First-principles data

crystal, system, method, remark, mean bond length ⟨r⟩ of the stretching bonds [Å]
β-Si3N4(0001) with 6.0 OH/nm² and 6.0 NH/nm², "band of the Si-O stretch of OH bonded to Si (mixed with the antisymmetric Si-N stretch of NH bonded to two Si; one mode per cell) at the reacting site after the step O-H* + HfCl4 → O-HfCl3* + HCl, computational cell 1.5 nm² in area", HSE06-D3(BJ), the product may have lower forms, 1.631
α-cristobalite SiO2(101) surface with 4.9 single silanol groups per nm², "band of the antisymmetric C-H stretch of CH3 bonded to N (the higher in wavenumber of 2 such; 5 modes per cell) at the reacting site after the step O-SiMe3* + Sn(NMe2)4 → O-Sn(NMe2)3* + SiMe3(NMe2) (earlier: SiMe3(NMe2) binds at O-H and loses NMe2 as HNMe2), computational cell 1.6 nm² in area", PBEsol, the product may have lower forms, 1.103
amorphous InGaZnO4 with 6.9 OH/nm², "band of the Si-H stretch of SiH2 bonded to two O (the lower in wavenumber of 2 such; one mode per cell) at the reacting site after the step O-H* + O-SiH3* → (O)2SiH2* + H2 (earlier: SiH3(NiPr2) binds at O-H and loses NiPr2 as HNiPr2), computational cell 1.2 nm² in area", rev-vdW-DF2, "one small patch, and a learned potential made the glass; the product may have lower forms", 1.510